With PET-OMat-S (machine-learned potential), we obtain for Ta₂NbC₃ in C2/c a compression modulus of 306 GPa.